orthorhombic CaMgPtGa [Amm2]
functional: r²SCAN
C11: 98.7 GPa
C12: 70.6 GPa
C13: 33.7 GPa
C22: 97.4 GPa
C23: 38.3 GPa
C33: 83.8 GPa

tetragonal LaCeMo2O8 [I-4]
functional: r²SCAN+U
hull distance: 45 meV atom⁻¹
mass density: 5.90 g/cc

triclinic C9H7NaO7 [P-1]
functional: r²SCAN+rVV10
m_e*: 12.00 mₑ

Sr2Ir2Al3 [C2/m]
functional: r²SCAN
electric field gradient (EFG) V_zz at strontium nuclei: -10.9 ×10²¹ V/m²
strontium electric field gradient (EFG) asymmetry parameter: 0.41
magnitude of e²qQ/h at the Sr site: 80.4 MHz
highest Sr NQR frequency: 13.2 MHz

Pd2Zn [I4/mmm]
functional: r²SCAN
distance between the nearest palladium and zinc atoms: 2.59 Å

tetragonal LaCu2GaGe [P4/nmm]
functional: r²SCAN
bandwidth of hyperbolic dispersion: 0.00 eV
average interband ε₂ between 800 and 2500 nm: 25

tetragonal La2Ni4GeP3 [P-4m2]
functional: r²SCAN
average interband ε₂ between 800 and 2500 nm: 25

tetragonal Y5Mg4Cu [P4/mmm]
functional: r²SCAN
magnetic moment: 0.08 μ_B/atom

tetragonal Ti5Fe4Cu [P4/mmm]
functional: r²SCAN
average Bader volume per Ti atom: 10.0 Å^3
average Bader volume per Fe atom: 16.5 Å^3
average Bader volume per Cu atom: 17.0 Å^3

maricite-type AgMnVO4
functional: r²SCAN+U
average Bader volume per Ag atom: 17.5 Å^3
average Bader volume per Mn atom: 10.1 Å^3
average Bader volume per V atom: 7.3 Å^3
average Bader volume per O atom: 13.2 Å^3

La2Rh2Ga [C2/c]
functional: r²SCAN
(ρλ)_max (worst transport axis): 35.5 ×10⁻¹⁶ Ω m²

AgIrO4 [P-1]
functional: r²SCAN
distance between nearest oxygen atoms: 1.41 Å
distance between the nearest iridium and oxygen atoms: 1.82 Å
distance between the nearest silver and oxygen atoms: 2.21 Å

BaSrPd2P2 [P-3m1]
functional: r²SCAN
modulus of rigidity (G): 34.1 GPa
Young's modulus E: 89.1 GPa
Poisson's ratio σ: 0.31
mass density: 5.96 g/cc
bulk modulus under hydrostatic loading: 74.7 GPa
universal anisotropy index A^U: 0.28

triclinic FeSiF6 [P-1]
functional: r²SCAN+U
largest local spin moment inside an integration sphere: 3.51 μ_B

orthorhombic MgZrZnSn [Pmmm]
functional: r²SCAN
N(E_F) with SOC: 0.29 per eV per atom

monoclinic C40H16Br2N8O2 [C2]
functional: r²SCAN+rVV10
carbon 2p occupation number per atom: 2.6
centroid of the occupied C 2p PDOS (E_VBM = 0): -5.65 eV
hydrogen 1s occupation number per atom: 0.6
centroid of the occupied H 1s PDOS (E_VBM = 0): -6.74 eV
oxygen 2p occupation number per atom: 4.7
centroid of the occupied O 2p PDOS (E_VBM = 0): -5.13 eV